DFT results

| Compound | Space group | Case | experiment | Theory | Remark | Result |
|---|---|---|---|---|---|---|
| unsupported (100) nanosheet comprising 6 cationic layers of orthorhombic Pbcn-Hf0.5Zr0.5O2 | - | indexing cell: 4.9 × 5.7 × 5.2 Å, cation order: alternating Hf/Zr planes, adsorbates: none | - | PBEsol on r2SCAN+rVV10 geometries | not checked against measurements; it may have no barrier to the lower form; only metastable | surface energy σ (mean of both faces) 1.86 J/m2; total energy relative to the bulk m-phase (P21/c) 719.6 meV per cation; abs(E_vac(top face) − E_vac(bottom face)) 0.00 eV |
| free-standing (001) slab of tetragonal (P42/nmc) ZrO2 with 2 cation layers | - | planes indexed using lattice constants 3.6, 3.6, 5.2 Å, after adsorption of 2 H2O on each face of the 26 Å² cell | - | PBEsol on r2SCAN+rVV10 geometries | the same calculation in r2SCAN+rVV10 missed its lab check; it may have no barrier to the lower form; only metastable | surface energy σ (mean of both faces, relative to the crystal and free H2O at 0 K) -0.12 J/m2; ΔE per adsorbed H2O with respect to the clean film (negative when adsorption is favored) -1.102 eV |
| Co(223) surface | Fm-3m | off-cut from (111), not reconstructed | Co (Fm-3m): mean surface energy = 2.282 J/m² (high temperature, near melting point) | RPBE on rescaled PBEsol geometries | not checked against measurements | surface energy σ 2.06 J/m2 |